| Crystal | Space group | Case | measured | Theory | Theoretical band gap E_g [eV] |
|---|---|---|---|---|---|
| Na2AlH5 | No. 123 | under biaxial strain of +1.2% in the (110) plane | - | EV93 | 2.73 |
| copper niobate (CuNb2O6) | No. 136 | - | CuNb2O6 (phase not stated): band gap 1.9 eV (powder, p-type, solution combustion synthesis, calcined at 600 C) | r2SCAN+rVV10 | 0.29 |
| CBrN | No. 129 | at 1 gigapascals | - | HSE06+D3 | 6.40 |
| BaGe7P10 | No. 1 | fixed BaSi7P10 cell | - | HSE06 | 1.11 |